[WC] Sr₂TlInCl₂Br₄ [Pm] (remark: doubtful: it includes the strain energy of another functional's geometry): formation energy referenced to the P21/m phases of SrInClBr₂ and SrTlClBr₂ = 0.208 meV/atom